Simulation summary

formula, symmetry, theory, result
Sr2Pt4SnBi3, P-4m2, r2SCAN+rVV10, electronic density of states N(EF) with SO coupling 0.56 per eV per atom
ordered Hf0.75Zr0.25Fe, P4/mmm, r2SCAN, electronic density of states N(EF) with SO coupling 0.33 per eV per atom; cohesive energy Ec including the spin-orbit interaction 5.37 eV/atom
Sc6AsP2Te3, C2/m, r2SCAN, electronic density of states N(EF) with SO coupling 0.46 per eV per atom
La2Au5Al3, Ibam, r2SCAN, electronic density of states N(EF) with SO coupling 0.55 per eV per atom
Sc4PtAgAu2, R-3m, r2SCAN, electronic density of states N(EF) with SO coupling 0.66 per eV per atom
Sr2PtSn6, P-3m1, r2SCAN, electronic density of states N(EF) with SO coupling 0.42 per eV per atom
LaTiSn, P4/nmm, r2SCAN, electronic density of states N(EF) with SO coupling 0.61 per eV per atom
Ir2GeSi, P21/m, r2SCAN, electronic density of states N(EF) with SO coupling 0.52 per eV per atom
La2Pt2In, Cmmm, r2SCAN, electronic density of states N(EF) with SO coupling 0.61 per eV per atom
ZrTi2AuC, P4/mmm, r2SCAN, electronic density of states N(EF) with SO coupling 0.42 per eV per atom
Ti5NbSn3, P63/mcm, r2SCAN, electronic density of states N(EF) with SO coupling 0.64 per eV per atom
SrPdAu4, P-6m2, r2SCAN, electronic density of states N(EF) with SO coupling 0.27 per eV per atom